bare (111) face of Pt, one impact of a neutral 4 eV Xe atom, incident angle 45° (0° = normal), undeflected path 1.84 Å from one Pt and 1.91 Å from a second, both in the topmost layer, sample at 0 K, frame with the highest force on the projectile | r2SCAN molecular dynamics (remark: one trajectory, not a mean) | F_projectile: 5.0 eV/Å | nearest-neighbour projectile–Pt separation dNN: 2.38 Å | projectile depth coordinate measured from the host's highest atom (positive into the solid): -2.08 Å | projectile kinetic energy: 2.34 eV
non-crystalline SiO2 with 4.1 surface OH groups per square nanometer, reaction GeH4 → GeH3* + H* (with the H going to the surface's O, opening one of the surface's Si-O bonds), 1.45 nm² supercell | ωB97M-V//r2SCAN+rVV10 (remark: r2SCAN+rVV10 missed its lab check on barriers; one patch of a glass that a learned potential made; the reference surface relaxed to a lower form; the slab has a lower form) | ETS − EIS, with the adsorbed state as initial state (IS): 2.66 eV | TS energy relative to separated reactants: 2.30 eV
gaseous TaCl5(CO), name: carbonylpentachlorotantalum | ωB97X-D3(BJ) | minimum center–ligand bond length r(Ta–Cl): 2.251 Å | longest center-to-ligand Ta–Cl distance: 2.321 Å | Ta–C interatomic distance: 2.412 Å | smallest angle between Ta–C and Ta–Cl bonds at the same Ta atom: 80 deg | θ_max(C–Ta–Cl): 180 deg | min ∠Cl-Ta-Cl: 88 deg
the reaction SiH3CH2CHCH2* → SiH2CH2CHCH2* + H* on Ni-terminated δ-Ni2Si(100) (axes b < a < c) | harmonic transition-state theory on optB88-vdW//rev-vdW-DF2 (remark: the same calculation in rev-vdW-DF2 missed its lab check on barriers; it probably has a faster way to split) | log10(kf/s⁻¹) at 200 °C: 13.0 | log10(kf/s⁻¹) at 300 °C: 13.0 | log10(kf/s⁻¹) at 400 °C: 13.0 | base-10 logarithm of the per-site reverse rate constant in s⁻¹ at 300 °C and unit coverages: 11.7 | log10 of the reactive sticking probability at 300 °C: 0.0
aqueous In-As scission with HF as the etching species (In(OH)2(H2O)-AsH2 cluster for InAs), extra explicit waters: 3, etchant: 1 M, path: new group binds to the metal first | ωB97M-V/SMD//B3LYP-D4 (remark: this method missed its lab check; the metal has fewer neighbors than in many solids, so may react far more easily than its film; the metal may hold too few waters; ωB97M-V's barriers on metals are below measured ones) | overall free-energy barrier ΔG‡ (25 °C, largest climb from the reactants or any earlier minimum, even an off-pathway one): 97.7 kJ mol⁻¹ | log10 k (Eyring, per bond, k in s⁻¹, 25 °C, 1 M etchant): -4.3
bare Cu(111) slab, reaction HfCl4 → HfCl3* + Cl* at a full inhibitor layer of acetic acid (bound by AcOH → C2H3O2* + ½ H2; 6.7 per nm²), 1.48 nm² supercell | optB88-vdW//r2SCAN+rVV10 (remark: not checked against measurements; from a constrained structure, not a true saddle; the inhibitors move aside, over an unknown barrier; the top may be a constrained point on the way into the layer) | TS energy relative to separated reactants: -0.57 eV | transition-state destabilization by the inhibitor (positive if raised), inhibited minus uninhibited surface at their respective best sites: 0.13 eV
electron-impact ion-pair formation from gas-phase BaF2 giving BaF⁺ and F⁻ | r2SCAN-D4//ωB97X-D3(BJ) (remark: not checked against measurements) | 0 K thermochemical threshold energy: 7.47 eV
gaseous GaCl2(OiPr), name: dichloro(isopropoxo)gallium | ωB97M-V//ωB97X-D3(BJ) | weight of Ga-centered 4s orbitals in the relaxed anion's excess-electron orbital: 35 % | weight of Ga-centered 4p orbitals in the relaxed anion's excess-electron orbital: 26 % | weight of Cl-centered 3p orbitals in the relaxed anion's excess-electron orbital: 23 % | weight of O-centered 2p orbitals in the relaxed anion's excess-electron orbital: 6 % | proportion of the added electron's orbital lying outside the occupied shells of the free atoms at the optimized anion geometry: 6 % | root-mean-square orbital radius r_rms of the excess electron (relaxed anion): 2.0 Å
Al3Ta (I4/mmm), D022 structure | r2SCAN + defect scattering theory (remark: not checked against measurements; only the initial slope, as a whole at.% may add far less; spin-orbit coupling would change it) | residual resistivity per at.% excess Al in the dilute limit, with Ta vacancies as the compensating defect: 111 micro-ohm cm
gas-phase dissociation BMe(NH2)2⁺ → B(NH2)2⁺ + CH3 | ωB97M-V//ωB97X-D3(BJ) (remark: not checked against measurements) | dissociation energy D_0: 1.09 eV
non-crystalline InGaZnO4 with 6.9 surface OH per nm², reaction O-H* + O-Mg(C5H5)* → (O)2Mg* + CpH (later ligand exchange; following O-H* + MgCp2 → O-Mg(C5H5)* + CpH; the grafted Mg is bonded to one O and one OH of the surface), 1.16 nm² surface cell | transition-state theory on RPBE//r2SCAN+rVV10 (remark: r2SCAN+rVV10 missed its lab check on barriers; may be largely strain; one patch of a glass that a learned potential made; the products lie above the transition state) | log10(k/s⁻¹) at 100 °C: 5.8 | log10(k/s⁻¹) at 200 °C: 7.2 | log10(k/s⁻¹) at 300 °C: 8.1 | log10(k/s⁻¹) at 400 °C: 8.8
gas-phase electron-impact dissociative ionization CF3OCH3 + e⁻ → OCH3⁺ (rearranged) + CF3 + 2e⁻, parent molecule: methyl trifluoromethyl ether | ωB97M-V//ωB97X-D3(BJ) | 0 K thermochemical threshold energy: 11.64 eV
Langmuir–Hinshelwood step cyclo[C(C(C)(CH3))CHCC(C)CHCH](a) + O(a) → cyclo[C(C(C)(CH2))CHCC(C)CHCH](a) + OH(a) over Ru(10-11) | harmonic transition-state theory on rev-vdW-DF2 (remark: this method missed its lab check on barriers) | lg(kf/s⁻¹) at 200 °C, site-normalised, unit coverages: -3.3 | lg(kf/s⁻¹) at 300 °C, site-normalised, unit coverages: -0.5 | lg(kf/s⁻¹) at 400 °C, site-normalised, unit coverages: 1.4 | base-10 logarithm of the per-site reverse rate constant in s⁻¹ at 300 °C and unit coverages: 4.7
C2H4* → CH2CH* + H* on the Sc/Si-terminated ScSi(010) surface (lattice constants c < a < b) | rev-vdW-DF2 (remark: not checked against measurements) | reaction energy at infinite separation of the adsorbed species: 0.11 eV
aqueous-phase deprotonation [Sr(H2O)9]²⁺ → [Sr(OH)(H2O)7]⁺ + H⁺ + H2O | r2SCAN-D4/SMD//B3LYP-D4 with 12 explicit outer waters (remark: the same calculation in ωB97M-V/SMD missed its lab check; the method's mean absolute error on like measurements is 2.6 log units) | negative base-10 logarithm of the acid dissociation constant at 25 °C: 10.9
TiN(111), with a full layer of O in the places of the next N, and H on one O in three, surface Ti atom (bonded to 3 O, and to O of the adsorbate; 0.6 Å above the adsorbate-free surface's top heavy atom) beside reacted O3 (split into O (on Ti) and O2 (on Ti)), coverage 1.08 per nm² | r2SCAN ΔSCF on r2SCAN+rVV10 geometries (remark: its lab check passed, but had no case like this; an idealized termination; its calibration, in a metal, may not carry over; other products may be lower) | Fermi-referenced Ti 2p3/2 XPS binding energy calibrated to a single measured peak: 456.15 eV
fcc Al(111) / Si-terminated fluorite CoSi2(111) junction, bottom-to-top order, 7:4 surface-cell match, maximum strain 0.3%, 19° twist between close-packed rows of successive crystals | PBEsol + Landauer transport (remark: the same calculation in r2SCAN missed its lab check on sharp joins of pure metals; an idealized interface) | resistance-area product: 1.60 fΩ m² | mean electron reflectance for upward incidence from the lower Al: 73.0 % | mean backscattering probability for electrons from the upper CoSi2: 53.1 % | specific Landauer conductance (per unit area): 0.3930 ×10¹⁵ S/m²
non-crystalline HfO2 carrying 6.7 OH per nm² of surface, Si atom (bonded to H and 3 C) of intact adsorbed SiHMe3, coverage 0.84 × 10¹⁴ cm⁻² | r2SCAN ΔSCF on r2SCAN+rVV10 geometries (remark: not checked against measurements; one small patch, and a learned potential made the glass) | core-level Si 2p3/2 binding-energy shift (relative to Si bonded to H and 3 C in gaseous SiHMe3): -0.57 eV | initial-state part of the Si 2p3/2 shift (relative to Si bonded to H and 3 C in gaseous SiHMe3): 0.63 eV | final-state (screening) part of the Si 2p3/2 shift (relative to Si bonded to H and 3 C in gaseous SiHMe3): -1.20 eV
Y/H co-substituted polar orthorhombic Hf0.5Zr0.5O2, Y at 3.12% of the cation sublattice and H at 1.56% of the anion sublattice, stress-free, Zr16Hf15YO63H SQS supercell, one configuration | DFT (LDA) (remark: not checked against measurements) | tr(ε∞)/3: 5.32
Cl atom transfer from adsorbed SiCl4 to the Si-terminated (112) surface of tetragonal MoSi2, leaving SiCl3* | r2SCAN+rVV10//rev-vdW-DF2 (remark: not checked against measurements) | reaction energy at infinite separation of the adsorbed species: -1.54 eV
4-atom Sb cluster on H-passivated Si(111) with one H per surface Si atom, most favorable adsorption geometry found, cluster unreacted with the surface | r2SCAN+rVV10 (remark: this method missed its lab check; rests on an intact structure that is metastable against reacting with the surface) | cluster binding energy per atom vs. separated adatoms on the surface (positive = bound): 2.20 eV | single-atom removal energy, referenced to an isolated adatom on the surface: 3.70 eV | reaction energy for dissociation into adsorbed fragments of 2 and 2 atoms: 3.35 eV
V_O in amorphous In-Ga-Zn-O (In:Ga:Zn = 2:1:2 at. ratio), structure 3, 161 atoms per cell, EF = EC, μ = ½E(O2) | HSE06 (relaxed in HSE06) (remark: a learned potential made the glass; not checked against measurements) | formation energy of the most stable site plus percolation barrier for migration, charge +2: 3.33 eV
gaseous CuClBr, name: bromochlorocopper | ωB97X-D3(BJ) | zero-point vibrational energy: 0.050 eV
Rh(211) with adsorbed CHCH2CHC | r2SCAN+rVV10//rev-vdW-DF2 (remark: the same calculation in rev-vdW-DF2 missed its lab check; the slab's lower magnetic state isn't used) | formation energy relative to CH4(g) and H2(g): 3.65 eV